First-principles data

[optB86b-vdW on r2SCAN geometries] ZrB₂ (zirconium diboride) (P6/mmm), Ti diffusing by the vacancy mechanism, substitutional on the Zr site, paired with V_Zr (remark: not checked against measurements; activation energies built on it missed their lab check): Em in the (001) plane = 5.79 eV, upper bound on the barrier to 3D long-range migration, Em = 8.21 eV, E_saddle,max (solute hops) − E_min (solute–vacancy pair) = 5.29 eV
[RPBE on r2SCAN geometries] RuSi (ruthenium monosilicide) (Pm3̄m), Ir diffusing interstitially (remark: not checked against measurements): 3D migration barrier = 0.57 eV, solution energy at the highest saddle point, relative to bulk Ir = 7.46 eV, energy of the true interstitial relative to the lowest-energy configuration, in which it occupies a host site = 0.00 eV, direct interstitial hopping barrier (no intermediate substitutional configuration) = 0.60 eV
[r2SCAN+rVV10 with HSE06 band edges] AlSb (F-43m), Rh on Al's site (remark: a charge may not be stable): most positive stable charge state = 2 e
[HSE06 ΔSCF on r2SCAN+rVV10 geometries] β-phase Ga₂O₃ (010) facet with a hydroxyl layer of 5.8 terminally bound and 5.8 bridge-bonded OH per nm², surface Ga atom (bonded to 4 O, and to 2 O of the adsorbate; 1.9 Å below the adsorbate-free surface's top heavy atom) beside the adsorbed product of the step OH* + HCOOH → O2CH* + H2O, coverage = 0.73/nm2 (remark: its lab check passed, but had no case like this; its calibration, in a metal, may not carry over; the product may have lower forms): Ga 2p3/2 core-level binding energy (CLBE, from the surface's pre-adsorption vacuum level, aligned to one measured peak) = 1122.85 eV